Computed values

HSE06 ΔSCF on r2SCAN+rVV10 geometries gives a surface In atom (bonded to 5 O, and to O of the adsorbate; 0.9 Å below the adsorbate-free surface's top heavy atom) beside intact adsorbed acetic acid on adsorbate-free In2O3(111) in the bixbyite structure (0.56 nm⁻² coverage) (remark: its calibration, in a metal, may not carry over; at best metastable, as a reacted form is lower) a core-level In 3d5/2 binding energy (from the vacuum level of the adsorbate-free surface, calibrated to one measured line) of 449.10 eV.
PBEsol ΔSCF on r2SCAN+rVV10 geometries predicts that an In atom (in C2H6In; bonded to 2 C, and to O of the surface) of reacted InMe3 (split into C2H7InO (with OH from the slab, with no bond to the surface) and CH3 (on Si)) on OH-terminated Si(111) (one OH per surface Si atom) (0.87 nm⁻² coverage) (remark: its lab check passed, but had no case like this; an idealized termination; its calibration, in a metal, may not carry over; other products may be lower; less sure, as electrons probably drifted into a level that the hole pulls down) has a core-level In 3d5/2 binding energy (from the vacuum level of the adsorbate-free surface, calibrated to one measured line) of 450.11 eV.